DFT results

optB88-vdW run on HfZr2Se3Te3, Br substituting for Te (site 3 of 3) in a sheet, 1 in 9 finished: work function = 5.01 eV
BEEF-vdW run on (110)-oriented tetragonal Zn2NiSc3 surface in No. 123, film 6.8 angstroms in thickness finished: work function = 3.84 eV
vdW-DF-C09 run on (11-20)-oriented rhombohedral Ir surface in No. 166, film 10.8 angstroms in thickness finished: work function = 4.88 eV; vs experiment: Ir (phase not stated): work function 5.4 eV (value at 0 K, vacuum thermionic emission)
DFT (LDA) run on ZrTe, Br substituting for Te in a sheet, 1 in 18 (remark: doubtful) finished: work function = 3.93 eV